DFT results

## Na3CuI4 [P-43m]
r2SCAN results
remark: doubtful
m_h* (harmonic average over directions): 2.550 m₀

## ordered Hf0.5Zr0.5O2 [Cmmm], under biaxial strain of +1.5% in the (001) plane, other dimensions fixed
GLLB-SC results
remark: doubtful
m_h* (harmonic average over directions): 2.105 m₀

## CsLiClBr [R3m], at 0.5 GPa
PBE results
remark: doubtful
m_h* (harmonic average over directions): 1.401 m₀

## 27R-carborundum, -0.5% (0001) biaxial strain
GFN1-xTB (tight binding) results
m_h* (harmonic average over directions): 0.926 m₀
experimental value: unstrained SiC (α, P63mc): hole mass 1 m_e (weighted average)